Simulation summary

PBEsol, fully quasi-harmonic gives nickel zinc nitride (Ni3ZnN) (Pm-3m, no. 221) a mean linear thermal expansion at 300 K in the full quasi-harmonic approximation by PBEsol of 10.8 10⁻⁶/K. In the lab, GdN (Fm-3m) shows a saturation moment per atom of 3.3 μB (0 K). r2SCAN predicts that rock-salt gadolinium nitride has a magnetic moment of 3.50 μB/atom.